Compound; Space group; System; Functional; Remark; Result
fully H-covered Si(110) (one terminal H per top Si); -; "Hf atom (in Cl3Hf; bonded to 3 Cl, and to Si of the surface) of the adsorbed product of the step Si-H* + HfCl4 → Si-HfCl3* + HCl, adsorbate coverage of 0.80 per nm²"; HSE06 ΔSCF on r2SCAN+rVV10 geometries; "its lab check passed, but had no case like this; its calibration, in a metal, may not carry over; the product may have lower forms; less sure, as electrons probably drifted into a level that the hole pulls down; less sure for a transition metal in a compound"; Hf 4f7/2 core ionization energy (relative to the vacuum level of the surface with no adsorbate, calibrated using one experimental peak) 21.73 eV
Al; Fm-3m; O_i migration, at the highest-energy saddle point for 3D diffusion, O coordinated by 4 Al; r2SCAN; -; "Bader charge on O -1.86 e; O Bader volume 12.8 Å3"
bare W(110); -; "O atom (bonded to C, and to W of the surface; accepting an H bond from O) of intact adsorbed hexafluoroacetylacetone (enol), coverage 0.88 per nm²"; RPBE ΔSCF on r2SCAN+rVV10 geometries; not checked against measurements; core-level O 1s binding-energy shift (relative to O bonded to C in gaseous Hhfac, after adding the adsorbate-free surface's work function) -2.85 eV
the first transition state in the aqueous cleavage of the Si-Ge bond of SiH(GeH3)(OH)-GeH3 (a cluster model of SiGe) by OH⁻; -; "3 further explicit waters, etchant at 1 mol/L, associative path; at this point: Si-O forms and H transfer"; B3LYP-D4/C-PCM; -; "Si–Ge distance to the leaving group 2.389 Å; imaginary frequency magnitude 83 cm-1; length of the forming Si–O bond 2.575 Å; ∠(forming bond, bond to LG) 78 deg"
one Pt atom on free-standing monolayer 1H-MoSe2 with two Se vacancies, one in each face and as close as they can be; -; -; rev-vdW-DF2 on r2SCAN+rVV10 geometries; the same calculation in r2SCAN+rVV10 missed its lab check; "adsorption energy at the most stable site, relative to the isolated atom (positive = bound) 5.43 eV; ΔE at the most stable site, relative to an adatom on the defect-free sheet -2.48 eV"
gaseous AlBr3(thf); -; name: tribromo(tetrahydrofuran)aluminium; ωB97X-D3(BJ); -; "Hirshfeld partial charge on aluminum 0.34 e; lowest Hirshfeld (stockholder) charge at any one bromine centre -0.23 e; most positive Hirshfeld charge on a single Br atom -0.22 e; Hirshfeld charge on the tetrahydrofuran ligand 0.34 e"
Ge-O bond-breaking step for Ge (cluster model GeH2(GeH3)-OH) reacting with HF in water; -; 1 M etchant, 3 more waters treated explicitly, associative channel; PBE0-D3(BJ)/SMD//B3LYP-D4; this method missed its lab check; "Gibbs free energy of association of the separated reactants into the reactant complex at 25 °C 11.7 kJ mol⁻¹; ΔG‡(TS1) relative to separated reactants (Ge–F formation + 4 H transfers, 25 °C) 63.4 kJ mol⁻¹; ΔG_IM relative to the sum of the isolated reactants (adduct intermediate, T = 25 °C) 14.7 kJ mol⁻¹; ΔG of the product complex vs. separated reactants (25 °C) 13.8 kJ mol⁻¹"
a-InGaZnO (In:Ga:Zn = 4:2:3); -; "In atom (bonded to 5 O and 1 H; to 5 O without the defect; 2.14 Å from the defect) at interstitial H (charge -1; as H on metal; nearest metals Zn at 1.6 Å, In at 2.1 Å, In at 2.9 Å, In at 3.0 Å and In at 3.1 Å)"; LAK on r2SCAN geometries; "such values missed their lab check, which had only other elements; a learned potential made the glass; usually not the lowest form at this charge"; ¹¹⁵In nuclear quadrupole coupling constant (C_Q) -153 MHz